Calculated properties

Crystal  Symmetry  System  Functional  Remark  ⁷⁵As isotropic hyperfine coupling constant a_iso [MHz]  ⁷⁵As anisotropic HFCC (A∥ − A_iso)/2 [MHz]
zinc-blende GaAs  F-43m  Ga on As's site next to N on As's site, charge +1, spin 1/2, about C1 symmetry, nucleus: As with 4 Ga at 2.44 to 2.46 Å, 4.06 Å from the atom with the most spin  r2SCAN on HSE06 geometries  the isotropic part lacks core polarization; in a test radical the isotropic part was over 25% off the all-electron value  28.2  13.6